| Crystal | Symmetry | Method | Formation energy per atom [eV atom⁻¹] |
|---|---|---|---|
| RhTi<sub>3</sub>C<sub>2</sub> | P6<sub>3</sub>/mmc, No. 194 | r2SCAN | -0.9 |
| TaSr<sub>2</sub>CsO<sub>5</sub> | Immm, No. 71 | r2SCAN | -3.0 |
| Co<sub>4</sub>Y<sub>3</sub>B<sub>4</sub>C<sub>3</sub> | I4/mmm, No. 139 | r2SCAN | -0.4 |
| AgRaO<sub>2</sub> | P4/mmm, No. 123 | r2SCAN | -1.5 |
| Zn<sub>2</sub>AuCu<sub>5</sub> | Pbam, No. 55 | r2SCAN | -0.1 |
| MnRb<sub>2</sub>CsO<sub>4</sub> | I-42m, No. 121 | r²SCAN+U | -1.7 |
| Cu<sub>4</sub>BaP<sub>10</sub> | R3m, No. 160 | r2SCAN | -0.3 |
| BiYNa<sub>2</sub>S<sub>4</sub> | P2/m, No. 10 | r2SCAN | -1.5 |
| Zn<sub>4</sub>HfSr | P6/mmm, No. 191 | r2SCAN | -0.3 |
| HgPbCa<sub>2</sub>Cl<sub>8</sub> | P2/m, No. 10 | r²SCAN+rVV10 | -1.9 |
| Sr2Ag3ZnIn4 | P-4m2 | r2SCAN | -0.3 |
| HgCdAt4 | P-4m2 | r²SCAN+rVV10 | -0.3 |
| Ra4Mn3AmO12 | R-3m | r²SCAN+U | -2.6 |
| C2H3Cl3 | Pnma | r²SCAN+rVV10 | -0.3 |
| Cr<sub>2</sub>Cs<sub>3</sub>H<sub>9</sub> | P6<sub>3</sub>/mmc, No. 194 | r2SCAN | -0.3 |
| HfDy<sub>3</sub>Rb<sub>3</sub>Se<sub>8</sub> | R-3m, No. 166 | r²SCAN+rVV10 | -1.9 |
| RhNaKCl<sub>6</sub> | P312, No. 149 | r²SCAN+rVV10 | -1.4 |
| Sn3ZnCs2Se8 | P212121, #19 | r²SCAN+rVV10 | -0.8 |
| Zn<sub>2</sub>Ir<sub>2</sub>RhMgY<sub>3</sub> | Amm2, No. 38 | r2SCAN | -0.7 |
| LiLa2Te4 | P21/m | r²SCAN+rVV10 | -1.6 |
| IrMnGe<sub>2</sub> | P2<sub>1</sub>, No. 4 | r2SCAN | -0.1 |
| RhMgBa | P4/nmm, No. 129 | r2SCAN | -0.3 |
| Pd<sub>9</sub>VMg<sub>2</sub> | P4/mmm, No. 123 | r2SCAN | -0.4 |
| FeCdAgF<sub>6</sub> | P4<sub>2</sub>nm, No. 102 | r²SCAN+U | -2.2 |
| SnCu<sub>3</sub>Cs<sub>2</sub>F<sub>12</sub> | R-3m, No. 166 | r²SCAN+U | -2.5 |
| UAgCsTe<sub>3</sub> | Cmcm, No. 63 | r²SCAN+rVV10 | -1.0 |
| LaGeS<sub>3</sub> | Pna2<sub>1</sub>, No. 33 | r2SCAN | -1.4 |
| TiCdAg<sub>2</sub>S<sub>4</sub> | I-42m, No. 121 | r2SCAN | -0.8 |
| UBi<sub>3</sub>Tl<sub>3</sub>S<sub>8</sub> | R-3m, No. 166 | r²SCAN+rVV10 | -0.7 |
| RbNaCo2Cl6 | C2/c | r²SCAN+U+rVV10 | -1.4 |
| ZrNi12 | I4/mmm | r2SCAN | -0.1 |
| Sc<sub>2</sub>GeAt<sub>2</sub> | R-3m, No. 166 | r²SCAN+rVV10 | -1.1 |